Simulation summary

When In5Te (Cm) is calculated with r2SCAN, the electrons per atom (filled shells, Te 5p) is 4.2 and the band centre from the Fermi level (filled shells, Te 5p) is -3.30 eV.